Relaxed structures from a DFT study of interstitial H in amorphous Ga-Sn oxide (Ga:Sn = 1:1)

They can include metastable forms and reference structures, such as a clean host or a free molecule. Learned potentials proposed many of the starting structures, and made any amorphous part.

A periodic cell (Ga28HO98Sn28, charge +1), relaxed in r2SCAN:
155
Lattice="12.4724 0 0 0 12.4724 0 0 0 12.4724" pbc="T T T"
O 4.646 3.373 0.075
H 5.515 6.21 0.195
O 11.518 0.062 0.295
Ga 9.081 7.836 0.313
O 9.217 1.948 0.447
Sn 0.44 1.535 0.461
O 7.96 6.313 0.606
Ga 9.73 0.243 0.722
O 7.721 9.1 0.71
Ga 10.222 3.459 0.929
O 2.865 10.847 1.021
O 2.132 2.802 1.091
Ga 12.266 8.139 1.077
O 12.318 10.044 1.058
O 5.914 10.833 1.193
Ga 2.4 4.656 1.298
Ga 7.486 4.641 1.361
O 4.166 1.195 1.488
O 10.463 7.588 1.54
O 1.979 8.028 1.545
O 11.785 2.794 1.651
O 5.726 5.114 1.72
O 4.671 8.224 1.842
O 8.847 11.557 1.826
Ga 5.081 3.318 1.891
Ga 1.159 11.122 1.906
O 0.82 5.17 2.023
O 1.15 0.497 2.067
O 6.816 2.794 2.107
O 9.065 4.15 2.132
Ga 6.394 9.092 2.145
Sn 4.772 11.961 2.361
O 3.279 5.696 2.618
Ga 3.187 9.157 2.581
Ga 5.006 6.506 2.74
Ga 2.55 1.736 2.838
O 6.68 7.439 3.029
O 12.467 7.842 3.027
O 3.958 3.148 3.324
Sn 1.604 6.681 3.297
Sn 0.039 3.901 3.445
O 11.092 5.384 3.378
O 1.704 10.332 3.464
O 4.288 10.388 3.534
Sn 10.588 7.361 3.578
O 7.086 10.176 3.609
O 6.023 0.417 3.654
O 3.39 0.325 3.821
O 8.926 0.947 3.781
Sn 8.925 11.155 3.806
Sn 7.28 2.011 3.856
Ga 9.536 4.575 3.856
O 1.331 2.474 4.039
O 9.836 9.272 4.045
O 8.857 6.335 4.182
O 2.917 7.914 4.177
O 10.914 3.071 4.405
O 5.476 5.601 4.468
O 8.152 3.704 4.716
O 0.893 5.394 4.666
O 10.697 11.868 4.693
Ga 10.473 1.29 4.822
Ga 2.824 11.093 4.76
Sn 7.015 6.945 4.923
Ga 4.715 0.907 5.161
Sn 4.473 3.968 5.231
O 5.902 2.415 5.266
O 5.451 8.371 5.457
Sn 6.432 10.175 5.565
O 10.942 7.459 5.68
O 8.115 11.396 5.704
Ga 3.674 8.204 5.838
O 3.48 2.273 5.904
O 7.843 8.518 5.888
Ga 9.646 8.74 5.884
O 5.013 11.677 5.929
O 12.163 0.962 5.972
O 3.146 5.331 6.021
O 3.07 9.891 6.244
O 2.469 12.319 6.23
Sn 1.571 1.685 6.291
O 9.731 2.071 6.408
O 0.46 3.434 6.416
Ga 8.378 4.223 6.46
Ga 1.315 5.077 6.472
O 7.398 5.807 6.612
Sn 11.487 11.622 6.595
Ga 11.162 3.26 6.704
O 10.146 4.837 6.759
O 10.193 10.061 6.993
O 5.189 4.284 7.222
Ga 10.943 6.509 7.327
O 3.584 7.434 7.534
O 0.519 10.853 7.459
O 0.31 6.182 7.566
O 6.736 10.349 7.587
Sn 3.712 11.336 7.643
O 7.783 2.996 7.7
Sn 8.588 11.087 7.809
O 9.357 7.495 7.916
O 10.183 12.388 7.986
Sn 3.747 5.507 8.069
O 2.208 4.298 8.164
Ga 7.692 6.752 8.173
O 1.473 1.509 8.309
Sn 9.214 1.649 8.377
O 4.759 0.298 8.498
O 10.99 2.828 8.556
O 4.638 9.69 8.688
O 7.752 0.25 8.764
Sn 6.263 3.657 8.797
O 1.146 8.52 9.08
O 6.438 7.581 9.154
Ga 6.489 9.407 9.198
Ga 0.548 10.307 9.185
O 7.619 5.143 9.319
Sn 3.137 8.557 9.271
O 8.483 9.748 9.336
O 2.512 10.837 9.309
O 11.179 6.927 9.386
Sn 1.414 3.018 9.515
O 4.84 4.815 9.646
Sn 0.619 6.625 9.727
O 11.199 10.147 9.718
O 2.714 6.549 9.79
Sn 9.974 8.489 9.779
Sn 6.021 0.148 9.999
O 0.207 4.626 10.011
O 6.271 2.232 10.163
O 9.198 2.36 10.272
Sn 10.963 3.515 10.432
O 6.401 10.668 10.644
O 2.959 3.143 10.744
O 8.693 7.353 10.899
O 0.743 10.797 11.048
O 12.459 2.303 11.066
Sn 7.418 5.874 11.179
O 4.326 0.009 11.268
Ga 4.119 4.742 11.329
O 3.171 8.966 11.292
Sn 2.708 11.126 11.438
Ga 7.825 2.207 11.573
O 5.464 6.177 11.692
O 7.082 0.481 11.812
O 0.591 7.391 11.837
O 10.448 8.845 11.804
Sn 11.334 10.658 11.765
O 9.397 11.482 11.775
O 1.918 0.61 11.854
O 10.355 4.54 11.944
O 7.436 3.975 12.035
Sn 3.564 1.722 12.083
O 2.868 5.682 12.315
Ga 2.408 7.539 12.273
Sn 7.499 10.963 12.384

A periodic cell (Ga28HO98Sn28, charge +1), relaxed in HSE06:
155
Lattice="12.4724 0 0 0 12.4724 0 0 0 12.4724" pbc="T T T"
O 4.635 3.36 0.099
H 5.56 6.073 0.217
O 11.514 0.056 0.268
Ga 9.077 7.848 0.319
Sn 0.44 1.521 0.461
O 9.215 1.919 0.455
O 7.998 6.295 0.606
Ga 9.736 0.218 0.743
O 7.71 9.112 0.703
Ga 10.222 3.43 0.927
O 12.315 10.035 1.038
O 2.832 10.82 0.97
O 2.136 2.796 1.088
Ga 12.263 8.135 1.076
O 5.938 10.866 1.204
Ga 2.392 4.656 1.277
Ga 7.506 4.631 1.369
O 4.146 1.165 1.498
O 1.987 8.017 1.537
O 11.797 2.789 1.631
O 10.458 7.61 1.551
O 5.747 5.137 1.712
Ga 5.083 3.357 1.907
O 4.683 8.243 1.86
Ga 1.166 11.113 1.88
O 8.892 11.554 1.877
O 0.827 5.163 2.027
O 1.147 0.486 2.056
O 6.809 2.823 2.149
O 9.083 4.137 2.134
Ga 6.401 9.106 2.157
Sn 4.808 11.981 2.388
O 3.285 5.701 2.589
Ga 3.184 9.164 2.569
Ga 5.009 6.521 2.738
Ga 2.547 1.731 2.836
O 6.679 7.45 3.041
O -0.001 7.822 3.016
O 3.966 3.156 3.333
Sn 1.615 6.677 3.283
Sn 0.044 3.905 3.444
O 11.101 5.392 3.397
O 1.718 10.338 3.442
O 4.282 10.409 3.509
Sn 10.593 7.364 3.583
O 7.086 10.188 3.621
O 6.025 0.443 3.672
O 3.396 0.333 3.832
O 8.901 0.955 3.832
Sn 8.932 11.158 3.83
Sn 7.276 2.029 3.883
Ga 9.547 4.575 3.854
O 1.326 2.48 4.018
O 9.842 9.277 4.052
O 8.862 6.337 4.175
O 2.917 7.909 4.17
O 10.916 3.07 4.378
O 5.475 5.604 4.468
O 8.167 3.709 4.73
O 0.915 5.393 4.651
Ga 2.826 11.104 4.748
O 10.688 11.887 4.717
Ga 10.468 1.308 4.832
Sn 7.02 6.943 4.92
Ga 4.706 0.912 5.177
Sn 4.471 3.97 5.235
O 5.891 2.425 5.276
O 5.454 8.381 5.457
Sn 6.436 10.171 5.569
O 10.929 7.466 5.683
O 8.114 11.379 5.712
Ga 3.676 8.214 5.83
O 3.468 2.279 5.903
O 7.843 8.512 5.877
Ga 9.642 8.753 5.882
O 5.015 11.67 5.925
O 12.172 0.963 5.984
O 3.144 5.308 6.028
O 3.067 9.899 6.228
O 2.476 12.324 6.238
Sn 1.571 1.681 6.313
O 9.747 2.09 6.423
O 0.461 3.433 6.403
Ga 8.392 4.237 6.468
Ga 1.31 5.078 6.462
O 7.406 5.816 6.612
Sn 11.47 11.64 6.605
Ga 11.174 3.268 6.737
O 10.157 4.841 6.774
O 10.178 10.077 6.99
O 5.186 4.294 7.226
Ga 10.94 6.521 7.329
O 3.574 7.427 7.522
O 0.489 10.866 7.466
O 0.304 6.177 7.561
O 6.738 10.347 7.581
Sn 3.708 11.325 7.635
O 7.792 3.019 7.714
Sn 8.579 11.088 7.814
O 9.351 7.494 7.932
O 10.16 12.398 7.978
Sn 3.738 5.509 8.062
O 2.203 4.311 8.174
Ga 7.684 6.763 8.176
O 1.467 1.545 8.319
Sn 9.201 1.654 8.376
O 4.759 0.272 8.491
O 10.978 2.825 8.568
O 4.615 9.681 8.665
O 7.745 0.254 8.754
Sn 6.259 3.674 8.793
O 6.426 7.598 9.133
O 1.14 8.523 9.072
Ga 6.471 9.412 9.184
Ga 0.535 10.304 9.181
O 7.596 5.154 9.329
Sn 3.122 8.555 9.257
O 8.478 9.751 9.332
O 2.511 10.838 9.303
O 11.189 6.958 9.372
Sn 1.434 3.038 9.531
O 4.816 4.808 9.634
Sn 0.614 6.626 9.712
O 11.188 10.137 9.729
O 2.692 6.56 9.768
Sn 9.96 8.489 9.783
Sn 6.01 0.164 9.989
O 0.202 4.626 10.002
O 6.281 2.24 10.137
O 9.214 2.336 10.272
Sn 10.983 3.486 10.437
O 6.391 10.681 10.624
O 2.97 3.127 10.758
O 8.684 7.349 10.899
O 0.73 10.811 11.03
O 0.015 2.313 11.072
Sn 7.451 5.846 11.197
O 4.31 0.025 11.253
Ga 4.13 4.721 11.33
O 3.155 8.958 11.265
Sn 2.692 11.13 11.416
Ga 7.844 2.191 11.566
O 5.506 6.11 11.713
O 7.08 0.475 11.784
O 0.584 7.382 11.833
O 10.434 8.843 11.797
Sn 11.33 10.648 11.76
O 9.383 11.454 11.813
O 1.916 0.608 11.86
O 10.351 4.496 11.933
O 7.456 3.955 12.047
Sn 3.555 1.712 12.107
O 2.873 5.676 12.296
Ga 2.398 7.536 12.257
Sn 7.477 10.956 12.353

A periodic cell (Ga28HO98Sn28, charge -1), relaxed in r2SCAN:
155
Lattice="12.4724 0 0 0 12.4724 0 0 0 12.4724" pbc="T T T"
O 4.438 3.552 0.222
O 11.518 0.01 0.28
Ga 9.127 7.897 0.335
Sn 0.412 1.512 0.473
O 9.209 1.782 0.563
O 8.525 6.142 0.596
Ga 9.751 0.094 0.811
O 7.724 9.088 0.763
O 2.917 10.879 1.03
O 2.077 2.769 1.085
Ga 10.178 3.242 1.129
O 12.358 10.053 1.109
Ga 2.548 4.627 1.177
Ga 12.334 8.163 1.156
O 5.933 10.832 1.215
Ga 7.586 4.727 1.337
O 4.162 1.219 1.463
O 10.51 7.762 1.622
O 1.998 8.049 1.558
O 11.778 2.645 1.809
Ga 5.136 3.253 1.944
O 5.893 4.998 1.902
O 4.693 8.235 1.91
Ga 1.216 11.125 1.916
O 8.965 11.421 1.943
O 6.788 2.54 2.041
O 0.939 5.086 1.992
O 1.146 0.485 2.088
Ga 6.41 9.093 2.184
O 8.975 3.944 2.276
Sn 4.758 11.975 2.344
O 3.361 5.677 2.561
Ga 5.079 6.478 2.679
Ga 3.203 9.13 2.664
Ga 2.532 1.75 2.84
O 6.754 7.404 2.994
O 0.057 7.775 3.082
O 3.95 3.137 3.349
O 11.081 5.36 3.28
Sn 1.672 6.601 3.267
Sn 0.047 3.884 3.447
O 1.734 10.324 3.479
Sn 10.624 7.353 3.623
O 7.096 10.155 3.641
O 4.307 10.405 3.553
O 6.002 0.39 3.694
O 3.374 0.331 3.808
O 8.935 0.945 3.838
Sn 7.289 2.007 3.854
Ga 9.55 4.554 3.923
Sn 8.957 11.11 3.888
O 1.327 2.454 4.076
O 9.857 9.242 4.142
O 8.891 6.324 4.207
O 2.901 7.882 4.2
O 10.9 3.098 4.432
O 5.43 5.646 4.503
O 0.897 5.371 4.654
O 8.139 3.693 4.782
Ga 2.845 11.106 4.779
O 10.687 11.869 4.755
Ga 10.461 1.319 4.889
Sn 7.013 6.939 4.915
Ga 4.704 0.932 5.142
O 5.891 2.434 5.261
Sn 4.463 3.984 5.269
O 5.422 8.389 5.407
Sn 6.371 10.195 5.557
O 10.937 7.433 5.742
O 8.063 11.432 5.714
O 3.467 2.266 5.926
Ga 3.664 8.19 5.859
O 7.802 8.525 5.893
O 4.937 11.698 5.926
O 12.131 0.963 5.993
Ga 9.612 8.684 5.975
O 3.115 5.306 6.065
O 2.397 12.32 6.23
Sn 1.536 1.706 6.291
O 3.056 9.888 6.25
O 0.408 3.443 6.393
O 9.719 2.114 6.479
Ga 8.337 4.198 6.539
Ga 1.292 5.066 6.489
O 7.372 5.796 6.572
Sn 11.468 11.622 6.637
Ga 11.141 3.295 6.829
O 10.108 4.851 6.826
O 10.136 10.075 7.017
O 5.131 4.275 7.294
Ga 10.91 6.524 7.411
O 3.563 7.401 7.534
O 0.483 10.795 7.465
O 0.284 6.133 7.599
O 6.669 10.423 7.563
Sn 3.641 11.389 7.658
O 7.736 2.977 7.793
Sn 8.532 11.144 7.781
O 9.263 7.497 7.941
O 10.146 12.409 7.994
Ga 7.569 6.768 8.142
O 2.131 4.271 8.192
Sn 3.684 5.471 8.176
O 1.354 1.52 8.295
O 4.737 0.34 8.49
Sn 9.213 1.674 8.462
O 10.998 2.83 8.649
O 4.562 9.783 8.679
O 7.723 0.277 8.799
Sn 6.186 3.663 8.889
O 6.23 7.68 8.874
O 1.188 8.553 9.086
Ga 6.443 9.439 9.147
O 7.427 5.206 9.219
O 11.277 7.238 9.237
Ga 0.537 10.307 9.215
Sn 3.164 8.541 9.252
O 8.426 9.833 9.309
O 2.449 10.973 9.324
Sn 1.302 3.004 9.556
O 4.704 4.722 9.772
O 2.7 6.578 9.785
Sn 0.61 6.657 9.753
Sn 9.894 8.556 9.781
O 11.169 10.227 9.751
Sn 5.974 0.174 10.009
O 0.188 4.688 10.135
O 6.249 2.229 10.261
O 9.232 2.255 10.392
Sn 10.842 3.66 10.513
O 9.781 5.254 10.463
O 6.314 10.653 10.623
O 2.874 2.982 10.682
O 8.484 7.642 10.904
O 12.334 2.374 11.147
Sn 7.927 5.715 11.131
O 0.769 10.682 11.104
O 4.307 0.048 11.291
O 3.212 9 11.273
Sn 2.714 11.151 11.434
Ga 4.668 5.123 11.589
Ga 7.852 2.094 11.671
O 7.07 0.401 11.821
O 6.079 6.174 11.753
O 10.526 8.787 11.796
Sn 11.361 10.615 11.794
O 1.87 0.573 11.878
O 0.634 7.382 11.863
O 9.371 11.372 11.852
Sn 3.496 1.778 12.078
O 7.607 3.858 12.126
O 3.088 5.821 12.313
Ga 2.453 7.588 12.276
Sn 7.442 10.883 12.322
H 10.648 4.17 12.42

A periodic cell (Ga28HO98Sn28, charge -1), relaxed in HSE06:
155
Lattice="12.4724 0 0 0 12.4724 0 0 0 12.4724" pbc="T T T"
O 4.438 3.545 0.237
O 11.508 0.009 0.251
Ga 9.12 7.906 0.337
Sn 0.41 1.503 0.469
O 9.194 1.75 0.58
O 8.521 6.151 0.585
O 7.711 9.105 0.747
Ga 9.755 0.069 0.832
O 2.891 10.866 0.976
O 2.082 2.764 1.087
Ga 10.167 3.209 1.126
O 12.363 10.046 1.082
Ga 2.549 4.627 1.174
Ga 12.319 8.16 1.15
O 5.961 10.87 1.225
Ga 7.59 4.734 1.323
O 4.153 1.199 1.47
O 10.498 7.767 1.632
O 2.008 8.04 1.555
O 11.786 2.65 1.784
O 5.907 5.012 1.907
O 4.709 8.248 1.922
Ga 1.226 11.117 1.888
Ga 5.14 3.283 1.961
O 0.948 5.081 2
O 9.061 11.402 2.007
O 1.143 0.476 2.071
O 6.778 2.551 2.082
Ga 6.421 9.109 2.193
O 8.984 3.96 2.259
Sn 4.789 11.995 2.365
O 3.365 5.688 2.547
Ga 5.085 6.487 2.684
Ga 3.205 9.127 2.658
Ga 2.527 1.747 2.84
O 6.751 7.417 3.012
O 0.055 7.756 3.065
O 11.09 5.366 3.305
Sn 1.676 6.6 3.258
O 3.953 3.148 3.358
Sn 0.049 3.886 3.444
O 1.748 10.33 3.456
O 4.302 10.423 3.523
Sn 10.625 7.354 3.628
O 5.999 0.404 3.714
O 7.102 10.166 3.652
O 3.377 0.338 3.813
O 8.91 0.945 3.889
Sn 7.282 2.013 3.881
Ga 9.553 4.551 3.909
Sn 8.975 11.103 3.924
O 1.319 2.458 4.061
O 8.895 6.324 4.201
O 2.899 7.879 4.196
O 9.866 9.239 4.162
O 10.899 3.088 4.395
O 5.434 5.645 4.51
O 0.916 5.368 4.642
O 8.154 3.689 4.789
Ga 2.846 11.114 4.766
O 10.684 11.886 4.788
Ga 10.457 1.334 4.901
Sn 7.02 6.934 4.915
Ga 4.693 0.93 5.159
O 5.878 2.438 5.269
Sn 4.461 3.983 5.273
O 5.424 8.399 5.414
Sn 6.381 10.188 5.562
O 10.93 7.431 5.743
O 8.067 11.41 5.729
O 3.454 2.271 5.923
Ga 3.665 8.198 5.856
O 7.804 8.515 5.887
O 4.94 11.683 5.92
O 12.141 0.964 6.01
Ga 9.613 8.685 5.987
O 3.114 5.284 6.073
O 3.045 9.893 6.233
O 2.411 12.326 6.237
Sn 1.537 1.704 6.314
O 0.409 3.443 6.387
O 9.737 2.129 6.493
Ga 8.359 4.205 6.539
Ga 1.289 5.067 6.482
O 7.389 5.8 6.571
Sn 11.453 11.64 6.655
O 10.124 4.85 6.842
Ga 11.156 3.296 6.866
O 10.126 10.089 7.018
O 5.128 4.281 7.296
Ga 10.915 6.527 7.411
O 3.552 7.393 7.528
O 0.461 10.818 7.48
O 0.285 6.134 7.598
O 6.675 10.417 7.56
Sn 3.64 11.368 7.647
O 7.749 2.995 7.8
Sn 8.527 11.141 7.793
O 9.271 7.505 7.945
O 10.125 12.417 7.993
Ga 7.578 6.774 8.14
O 2.128 4.282 8.203
Sn 3.676 5.47 8.168
O 1.349 1.557 8.309
O 4.735 0.307 8.477
Sn 9.201 1.677 8.464
O 4.544 9.755 8.649
O 10.986 2.818 8.666
O 7.715 0.279 8.788
Sn 6.192 3.687 8.88
O 6.244 7.683 8.872
O 1.176 8.552 9.085
Ga 6.428 9.439 9.133
O 7.428 5.216 9.221
O 11.274 7.235 9.242
Sn 3.143 8.536 9.245
Ga 0.527 10.305 9.214
O 8.425 9.829 9.312
O 2.458 10.96 9.319
Sn 1.323 3.024 9.576
Sn 0.603 6.653 9.747
O 4.7 4.731 9.757
O 2.679 6.582 9.768
Sn 9.892 8.552 9.786
O 11.159 10.214 9.761
Sn 5.96 0.195 9.993
O 0.183 4.686 10.123
O 6.257 2.24 10.223
O 9.245 2.234 10.394
Sn 10.85 3.642 10.517
O 9.778 5.217 10.464
O 6.297 10.666 10.597
O 2.881 2.981 10.705
O 8.5 7.626 10.9
Sn 7.942 5.704 11.129
O 0.754 10.717 11.081
O 12.354 2.392 11.155
O 4.291 0.068 11.271
O 3.19 8.992 11.251
Sn 2.699 11.161 11.414
Ga 4.662 5.105 11.58
Ga 7.865 2.083 11.664
O 6.094 6.123 11.746
O 7.062 0.399 11.785
O 10.519 8.792 11.799
Sn 11.355 10.612 11.789
O 1.868 0.581 11.878
O 0.627 7.373 11.861
O 9.349 11.348 11.889
Sn 3.488 1.774 12.1
O 7.628 3.844 12.127
O 3.088 5.816 12.305
Ga 2.443 7.584 12.268
Sn 7.412 10.878 12.28
H 10.629 4.141 12.407

A periodic cell (Ga28O98Sn28), relaxed in r2SCAN:
154
Lattice="12.4724 0 0 0 12.4724 0 0 0 12.4724" pbc="T T T"
O 4.546 3.471 0.116
O 11.502 12.467 0.207
Ga 9.118 7.859 0.339
Sn 0.409 1.503 0.387
O 9.192 1.717 0.69
O 8.297 6.218 0.661
O 7.709 9.079 0.714
Ga 9.726 12.47 0.727
O 2.111 2.803 1.037
O 2.906 10.883 1.008
Ga 2.462 4.663 1.148
Ga 12.324 8.136 1.119
O 12.35 10.034 1.079
O 5.927 10.841 1.179
Ga 7.55 4.642 1.323
O 4.159 1.223 1.436
O 11.832 2.897 1.402
O 1.983 8.045 1.521
O 10.517 7.667 1.612
O 5.829 5.036 1.785
O 4.661 8.248 1.815
Ga 5.121 3.279 1.894
Ga 1.187 11.138 1.884
O 9.04 11.331 1.919
O 1.105 0.507 2.033
Ga 10.107 2.652 1.965
O 0.867 5.174 1.951
O 6.836 2.689 2.11
Ga 6.386 9.103 2.135
O 9.084 4.12 2.169
Sn 4.728 11.969 2.304
O 3.334 5.669 2.525
Ga 5.054 6.492 2.613
Ga 3.196 9.157 2.6
Ga 2.543 1.765 2.772
O 6.666 7.448 3.008
O 0.06 7.799 3.07
Sn 1.688 6.646 3.239
O 3.985 3.122 3.331
Sn 0.061 3.924 3.383
O 1.712 10.333 3.439
O 4.293 10.41 3.519
O 11.075 5.34 3.638
Sn 10.651 7.411 3.646
O 7.072 10.169 3.612
O 5.954 0.417 3.651
O 3.335 0.334 3.767
O 8.907 0.96 3.755
O 10.855 2.729 3.756
Ga 9.371 4.762 3.846
Sn 7.241 1.985 3.894
Sn 8.937 11.082 3.859
O 1.326 2.483 3.987
O 8.829 6.483 4.172
O 2.929 7.909 4.157
O 9.852 9.25 4.152
O 5.446 5.627 4.456
O 0.993 5.363 4.592
Ga 2.816 11.111 4.743
O 10.646 11.848 4.732
O 8.179 3.705 4.75
Ga 10.479 1.275 4.858
Sn 6.934 7 4.93
Ga 4.651 0.935 5.115
Sn 4.471 3.994 5.241
O 5.885 2.415 5.302
O 5.396 8.417 5.43
Sn 6.361 10.225 5.537
O 10.955 7.48 5.743
O 8.049 11.462 5.687
Ga 3.632 8.206 5.843
O 12.161 0.912 5.871
O 3.439 2.291 5.882
O 7.775 8.57 5.892
O 4.919 11.701 5.889
O 3.135 5.315 6.042
Ga 9.584 8.68 5.993
Sn 1.513 1.716 6.208
O 0.316 3.47 6.199
O 3.014 9.899 6.218
O 2.404 12.341 6.197
O 9.823 2.198 6.387
Ga 1.297 5.066 6.432
Ga 8.366 4.223 6.507
O 7.397 5.817 6.557
Sn 11.473 11.608 6.594
O 10.114 4.892 6.83
Ga 11.162 3.369 6.936
O 10.133 10.086 7.006
O 5.168 4.292 7.257
Ga 10.943 6.548 7.384
O 0.486 10.807 7.448
O 3.525 7.395 7.505
O 6.653 10.457 7.549
O 0.292 6.114 7.571
Sn 3.635 11.375 7.623
O 7.769 2.969 7.732
Sn 8.53 11.139 7.762
O 9.291 7.529 7.896
O 10.137 12.445 7.918
O 2.125 4.235 8.102
Sn 3.682 5.457 8.135
O 1.215 1.566 8.196
Ga 7.619 6.752 8.153
Sn 9.2 1.675 8.446
O 4.713 0.333 8.46
O 4.547 9.744 8.623
O 10.923 2.867 8.677
O 7.731 0.274 8.771
O 6.25 7.649 8.828
Sn 6.232 3.689 8.856
O 1.149 8.527 9.07
Ga 6.424 9.417 9.091
O 7.616 5.154 9.228
Sn 3.135 8.522 9.221
Ga 0.542 10.3 9.188
O 11.212 7.086 9.288
O 8.421 9.804 9.282
O 2.452 10.949 9.295
Sn 1.326 2.999 9.505
O 4.725 4.713 9.715
O 2.684 6.547 9.75
O 11.174 10.187 9.723
Sn 0.599 6.631 9.764
Sn 9.906 8.538 9.766
Sn 5.973 0.181 9.961
O 0.184 4.648 10.095
O 6.288 2.221 10.185
O 9.256 2.194 10.424
O 2.896 2.967 10.616
Sn 10.876 3.585 10.575
O 6.292 10.651 10.56
O 8.545 7.557 10.87
O 12.36 2.303 11.041
O 0.772 10.687 11.071
O 9.884 5.085 11.152
Sn 7.902 5.685 11.192
O 3.204 8.988 11.239
O 4.322 0.035 11.264
Sn 2.723 11.14 11.402
Ga 4.673 5.077 11.555
O 6.023 6.21 11.597
Ga 7.862 2.089 11.681
O 7.079 0.396 11.792
O 1.893 0.573 11.837
O 0.648 7.357 11.834
O 10.529 8.759 11.797
Sn 11.37 10.581 11.765
O 9.347 11.319 11.777
Sn 3.523 1.776 12.029
O 7.479 3.819 12.107
O 3.083 5.784 12.277
Ga 2.473 7.57 12.251
Sn 7.407 10.851 12.25

A periodic cell (Ga28HO98Sn28, charge +1), relaxed in r2SCAN:
155
Lattice="12.4724 0 0 0 12.4724 0 0 0 12.4724" pbc="T T T"
O 4.466 3.489 0.218
O 11.525 0.043 0.318
Ga 9.063 7.821 0.297
O 9.247 1.944 0.421
Sn 0.442 1.511 0.493
O 7.921 6.354 0.6
H 4.676 8.442 0.591
Ga 9.738 0.244 0.741
O 7.738 9.127 0.696
Ga 10.256 3.43 0.963
Ga 12.133 8.122 0.988
O 2.832 10.8 1.033
O 2.11 2.714 1.133
O 12.299 10.025 1.064
O 5.983 10.898 1.21
Ga 2.488 4.557 1.253
Ga 7.55 4.665 1.255
O 4.23 1.192 1.476
O 2.097 7.992 1.537
O 10.395 7.57 1.557
O 4.746 8.451 1.558
O 11.796 2.759 1.706
O 8.896 11.543 1.85
Ga 5.16 3.134 1.93
Ga 1.122 11.104 1.922
O 6.855 2.474 2.017
O 5.91 4.872 1.977
O 0.919 5.09 2.044
O 1.134 0.465 2.118
O 9.037 4.087 2.129
Ga 6.485 9.161 2.148
Sn 4.84 11.987 2.401
O 3.366 5.688 2.515
Ga 3.163 9.23 2.505
Ga 5.085 6.266 2.794
Ga 2.541 1.715 2.876
O 0.009 7.79 2.918
O 6.444 7.506 3.079
Sn 1.666 6.677 3.211
O 3.975 3.106 3.356
O 11.083 5.375 3.364
Sn 0.06 3.905 3.479
O 1.718 10.31 3.466
O 4.327 10.353 3.49
Sn 10.613 7.357 3.576
O 7.145 10.158 3.628
O 3.425 0.302 3.824
O 6.066 0.348 3.756
O 8.965 0.928 3.815
Ga 9.509 4.589 3.831
Sn 8.975 11.168 3.829
Sn 7.31 1.98 3.855
O 9.894 9.284 4.048
O 1.344 2.454 4.093
O 8.807 6.363 4.095
O 3.028 7.882 4.095
O 10.92 3.08 4.415
O 0.924 5.443 4.642
O 5.485 5.577 4.569
O 8.151 3.701 4.711
O 10.738 11.867 4.724
Ga 10.503 1.3 4.848
Ga 2.845 11.071 4.759
Sn 7.007 6.952 4.949
Ga 4.744 0.877 5.206
O 5.935 2.389 5.284
Sn 4.495 3.916 5.281
O 5.479 8.365 5.553
Sn 6.462 10.164 5.587
O 10.929 7.434 5.669
O 8.14 11.386 5.725
Ga 3.683 8.17 5.817
O 7.877 8.524 5.857
Ga 9.675 8.758 5.879
O 4.997 11.62 5.937
O 12.153 0.982 6.014
O 3.512 2.225 5.952
O 3.154 5.277 6.033
O 3.05 9.851 6.225
O 2.459 12.295 6.22
Sn 1.576 1.685 6.293
O 9.72 2.089 6.425
O 0.457 3.45 6.392
Ga 8.375 4.192 6.465
Ga 1.32 5.087 6.453
O 7.427 5.807 6.62
Sn 11.5 11.632 6.629
Ga 11.17 3.262 6.736
O 10.138 4.832 6.771
O 10.211 10.057 7.017
O 5.197 4.27 7.27
Ga 10.92 6.498 7.331
O 0.296 6.181 7.549
O 3.554 7.397 7.524
O 0.531 10.852 7.485
O 6.763 10.329 7.603
Sn 3.691 11.297 7.642
O 7.775 3.01 7.74
Sn 8.605 11.084 7.84
O 9.351 7.509 7.922
O 10.186 12.395 8.011
Sn 3.735 5.474 8.102
O 2.175 4.298 8.181
Ga 7.71 6.718 8.203
O 1.444 1.5 8.299
Sn 9.206 1.657 8.394
O 4.749 0.256 8.486
O 10.989 2.822 8.578
O 4.641 9.647 8.67
O 7.746 0.25 8.768
Sn 6.272 3.683 8.866
O 1.132 8.5 9.091
O 6.473 7.572 9.216
Ga 6.49 9.403 9.211
Ga 0.541 10.282 9.2
Sn 3.131 8.534 9.276
O 2.52 10.794 9.323
O 7.599 5.174 9.376
O 11.166 6.905 9.384
O 8.489 9.759 9.378
Sn 1.42 2.989 9.537
O 4.812 4.798 9.7
Sn 0.609 6.582 9.673
O 11.19 10.134 9.73
O 2.69 6.549 9.792
Sn 9.973 8.474 9.794
Sn 6.003 0.155 9.997
O 0.197 4.603 10.012
O 6.239 2.222 10.189
O 9.182 2.378 10.281
Sn 10.959 3.504 10.465
O 6.377 10.663 10.649
O 2.979 3.056 10.713
O 8.679 7.371 10.912
O 12.457 2.283 11.095
O 0.741 10.781 11.051
Sn 7.183 6.068 11.173
O 4.319 0.002 11.278
O 3.168 8.926 11.315
Ga 4.254 4.944 11.459
Sn 2.702 11.116 11.452
Ga 7.813 2.236 11.592
O 7.1 0.483 11.79
O 5.366 6.363 11.8
O 10.492 8.819 11.836
Sn 11.336 10.66 11.771
O 9.412 11.484 11.779
O 1.921 0.565 11.909
O 0.515 7.397 11.852
O 7.36 4.01 11.984
O 10.406 4.526 12.001
Sn 3.55 1.733 12.084
O 2.723 5.627 12.246
Ga 2.325 7.477 12.24
Sn 7.514 10.988 12.348
